1. aminated m-HfO2(001) surface with bridging NH2 and bridging OH coverages of 3.8 and 3.8 nm⁻², respectively, surface O atom (bonded to 2 Hf, and to Mo of the adsorbate; 0.4 Å below the adsorbate-free surface's top heavy atom) beside the adsorbed product of the step N-H* + MoO2Cl2 → N-MoO2Cl* + HCl, θ = 0.95 nm⁻²: r2SCAN+rVV10 (remark: the surface is metastable, as it has a lower form; the product may have lower forms) shortest O-Hf bond distance 2.09 Å, distance from O to its farthest bonded Hf neighbor 2.11 Å, substrate–adsorbate bond distance d(O–Mo) 2.00 Å